Formula; Symmetry; System; Theory; Remark; Magnetic moment [μB/atom]
CoAu₃AgCd₃; P4mm, no. 99; -; DFT (PBE); -; 0.18
CoRu; P4/nmm; -; WC; -; 0.58
Al5Co3; Im-3m; -; DFT (PBEsol); -; 0.07
RuNi; P4/mmm, no. 123; with the lattice vectors of RuIr; MS2; -; 0.64
Ba₃Ru₂O₇; I4/mmm, no. 139; -; DFT-LDA; doubtful; 0.02
NbCrSe2; P-6m2; -2% biaxial strain in the (10-10) plane; DFT (PBEsol); not the ground state; 1.04
V₃Sb₂Se₃; P6̄2m, no. 189; with the lattice vectors of V₃As₂Se₃; DFT (PBEsol); -; 0.38
Co₃Pd; R3̄m, no. 166; biaxial ε∥ = -2%, (0001) plane; DFT (PBEsol); -; 1.32
WMo₂ReS₈; P3m1, no. 156; ε_biax = +2% in the (0001) plane, all other strains zero; PBE+D3(BJ); -; 0.05
CaMnSe₂; I4₁/amd, no. 141; -; DFT-LDA; -; 0.00
Ca₃CoNb₂O₉; P1, no. 1; -; PBE+U; -; 0.20
Cd₃Mn₂O₇; I4/mmm, no. 139; -; PBE+U; -; 0.00